Simulation summary

Q: What does rev-vdW-DF2 give for the reaction Al(CH3)2Cl* → Al(CH3)2* + Cl* on Al-terminated Al3Ta(110) precovered with 3.6 N(CH3)2 per nm² (1.4 nm² cell) (remark: this method missed its lab check on clean surfaces' barriers; the layer rearranges into a higher form than its reference, and a lower one may exist; the clean surface's value is doubtful)?
A: The energy of the transition state less that on the clean surface, both relative to the gas is 0.85 eV.

Task: estimate the optB88-vdW//rev-vdW-DF2 result for the reaction Rh(EtCp)(cod)* → Rh(cyclo[C(CHCH3)CHCHCHCH])(cod)* + H* on Rh(111) precovered with 7.6 O per nm² (1.57 nm² cell, cod: 1,5-cyclooctadiene) (remark: the same calculation in rev-vdW-DF2 missed its lab check on clean surfaces' barriers; the layer has a lower arrangement that the search missed; the layer rearranges into a higher form than its reference, and a lower one may exist; the search may have missed a lower arrangement of the layer; it binds differently on the clean surface).
Answer: energy of the transition state less that on the clean surface, both relative to the gas 0.61 eV

Q: What does RPBE//rev-vdW-DF2 give for the reaction Al(CH3CH(CH2)CH3)3* → Al(CH3CH(CH2)CH3)2* + CH3CH(CH2)CH3* on Al/Sc-terminated Al3Sc(111) precovered with 2.0 acac per nm² (2.03 nm² cell, acac: acetylacetonate) (remark: the layer rearranges into a higher form than its reference, and a lower one may exist; it binds differently on the clean surface; the top lies below the separated reactants or products)?
A: The energy of the transition state less that on the clean surface, both relative to the gas is 1.18 eV.

Task: estimate the RPBE//rev-vdW-DF2 result for the surface reaction HCOOH* → COOH* + H* over Ru(0001) at a chd coverage of 1.9 per nm² (1.59 nm² cell, chd: 1,3-cyclohexadiene) (remark: the clean surface's cell may differ in width).
Answer: energy of the transition state less that on the clean surface, both relative to the gas 0.20 eV

Task: estimate the RPBE//rev-vdW-DF2 result for HCOOH* → COOH* + H* on acac-precovered Ir(111) (3.1 acac/nm²) (1.61 nm² cell, acac: acetylacetonate) (remark: the layer has a lower arrangement that the search missed; counts from the reactant's rearranged layer; the top may be too high, as its layer is in a higher form than the reactant's; the search may have missed a lower arrangement of the layer; it binds differently on the clean surface; the clean surface's cell may differ in width).
Answer: energy of the transition state less that on the clean surface, both relative to the gas 1.10 eV

Task: estimate the rev-vdW-DF2 result for the fragmentation of adsorbed SiH₃N(CH₃)₂ into adsorbed SiH₂N(CH₃)₂ and one hydrogen adatom on the Si-terminated (112) face of tetragonal MoSi₂ with silicon predeposited at an areal density of 16.9 atoms/nm² (A = 1.24 nm²) (remark: this method missed its lab check on clean surfaces' barriers; the layer has a lower arrangement that the search missed; the surface itself rearranges; the layer rearranges into a lower form than its reference; it binds differently on the clean surface).
Answer: energy of the transition state less that on the clean surface, both relative to the gas 0.68 eV

Q: What does RPBE//rev-vdW-DF2 give for the reaction CH3CH2OH* → CH3CHOH* + H* on Mo(110) precovered with 2.3 (EtCp) per nm² (1.75 nm² cell) (remark: it binds differently on the clean surface; the clean surface's cell may differ in width)?
A: The energy of the transition state less that on the clean surface, both relative to the gas is 1.31 eV.

Q: What does optB88-vdW//rev-vdW-DF2 give for the reaction SiI* + H* → HI* + Si* on Si-terminated TaSi2(10-12) precovered with 7.9 Si per nm² (A = 1.53 nm²) (remark: the same calculation in rev-vdW-DF2 missed its lab check on clean surfaces' barriers; the clean surface's value is doubtful; the top lies below the separated reactants or products)?
A: The energy of the transition state less that on the clean surface, both relative to the gas is -0.21 eV.

Task: estimate the rev-vdW-DF2 result for SiH₂I₂* → SiH₂I* + I* on Co/Si-terminated CoSi(100) with 4.3 preadsorbed PF₃ per nm² (A = 1.17 nm²) (remark: this method missed its lab check on clean surfaces' barriers; only an estimate, as no saddle converged; it binds differently on the clean surface).
Answer: energy of the transition state less that on the clean surface, both relative to the gas 2.73 eV

Q: What does RPBE//rev-vdW-DF2 give for the reaction AlH(CH3)2* → Al(CH3)2* + H* on Al-terminated θ-CuAl2(001) precovered with 1.1 iPr-amd per nm² (1.83 nm² cell, iPr-amd: N,N'-diisopropylacetamidinate) (remark: the clean surface's cell may differ in width)?
A: The energy of the transition state less that on the clean surface, both relative to the gas is 0.43 eV.

Q: What does r2SCAN+rVV10//rev-vdW-DF2 give for the reaction SiHCl3* → SiHCl2* + Cl* on Si-terminated CoSi2(111) precovered with 16.1 Si per nm² (1.12 nm² cell) (remark: the same calculation in rev-vdW-DF2 missed its lab check on clean surfaces' barriers; it binds differently on the clean surface)?
A: The energy of the transition state less that on the clean surface, both relative to the gas is -0.21 eV.

Task: estimate the RPBE//rev-vdW-DF2 result for the reaction NiCp(NO)* → Ni(Cp)* + NO* on Si-terminated NiSi2(111) precovered with 5.2 I per nm² (A = 1.15 nm²) (remark: it binds differently on the clean surface).
Answer: energy of the transition state less that on the clean surface, both relative to the gas 1.56 eV

Task: estimate the r2SCAN+rVV10//rev-vdW-DF2 result for the reaction Ni(dmap)2* → Ni(CH3N(CH3)CHCH(CH3)O)(dmap)* + H* on Ni/Si-terminated NiSi(111) precovered with 3.9 CH3 per nm² (1.54 nm² cell, dmap: 1-dimethylamino-2-propoxide) (remark: the same calculation in rev-vdW-DF2 missed its lab check on clean surfaces' barriers; the layer rearranges into a higher form than its reference, and a lower one may exist; the clean surface was searched harder than the layer).
Answer: energy of the transition state less that on the clean surface, both relative to the gas 2.07 eV